CaMn2O4 [Pbcm], (100) surface
functional: r2SCAN+U
remark: with the H2O split
H2O adsorption energy at a metal or metalloid cation site: -1.13 eV
adsorption energy difference (H2O minus NH3) at a metal or metalloid cation site: -0.30 eV

B2 CoAl [Pm-3m], (110) surface
functional: PET-MAD
adsorption energy of intact CH4 from a machine-learned potential, with geometries optimized by the same potential: -0.05 eV